crystal & symmetry & case & theory & result \\
\hline
In2AlSb3 (indium aluminum antimonide) & C2221, #20 & - & GGA-PBEsol & polycrystalline shear wave velocity 2.104 km/s; Debye temperature (elastic) 218.6 K \\
PtCo2Si6 (platinum cobalt silicide) & Immm, #71 & - & GGA-PBEsol & density ρ 6.564 g/cm3; mean NN distance 2.323 Å; length of lattice vector a 3.815 Å; lattice constant b 5.604 Å; unit cell dimension c 11.39 Å; mean distance d_avg of the 8 nearest atoms from the Pt site 2.473 Å \\
PdNi2 & P-3m1 & - & EAM (force field) & VRH shear modulus G 53.37 GPa; Young's modulus (Voigt–Reuss–Hill average) 142.6 GPa; single-crystal elastic constant C11 233.1 GPa; single-crystal elastic constant C12 108.4 GPa; single-crystal elastic constant C13 92.14 GPa; single-crystal elastic constant C33 248.5 GPa \\
AlBN2 & P-6m2, #187 & at 4 GPa & DFT-LDA & hole effective mass m_h* harmonically averaged over directions 1.670 m_0 \\